Computed values

## Ti₃Zr₃C₂N₄ [Pmm2], +2.4% [010] uniaxial strain
OFR2 results
density of states within about 0.4 eV of the Fermi energy: 0.352 states/eV per atom

## Al₃RuHf₂ [P6₃/mmc], +3.6% [112̄0] uniaxial strain
rMS-RPBEl results
density of states within about 0.4 eV of the Fermi energy: 0.747 states/eV per atom

## Ir₄Hf₈As₃P [Cm]
GGA-PBEsol results
density of states within about 0.4 eV of the Fermi energy: 0.604 states/eV per atom

## Pt₃CrTe₈ [C2/m]
BEEF-vdW results
density of states within about 0.4 eV of the Fermi energy: 0.334 states/eV per atom
spin polarization P close to the Fermi level: -0.71 %
largest atomic spin magnetic moment: 2.885 μ_B

## TaMo3Se6Te2 [Cm]
vdW-DF-C09 results
density of states within about 0.4 eV of the Fermi energy: 0.337 states/eV per atom

## V2RuPt [Cmmm]
r²SCAN results
density of states within about 0.4 eV of the Fermi energy: 0.753 states/eV per atom

## VFe4AlSi2 [R3m]
r²SCAN results
density of states within about 0.4 eV of the Fermi energy: 0.390 states/eV per atom

## Cu₂CaO₃ [Pmmn], -1.5% [100] uniaxial strain
SG4 results
density of states within about 0.4 eV of the Fermi energy: 0.288 states/eV per atom
strain energy: 1.414 meV per atom
uniaxial stress σ (positive in tension): -2.151 GPa

## NbHf₄S₈Te₂ [P3m1], +1% [112̄0] uniaxial strain
SOGGA results
density of states within about 0.4 eV of the Fermi energy: 0.301 states/eV per atom

## Al₅VTi₆ [P2/m]
WC results
density of states within about 0.4 eV of the Fermi energy: 0.938 states/eV per atom

## V₅Ba₅O₁₄ [P3̄m1]
SCAN+rVV10 results
density of states within about 0.4 eV of the Fermi energy: 0.259 states/eV per atom
spin polarization P close to the Fermi level: 95.78 %
largest atomic spin magnetic moment: 2.036 μ_B

## Cu2SiSe3 [Cm]
optB86b-vdW results
density of states within about 0.4 eV of the Fermi energy: 0.160 states/eV per atom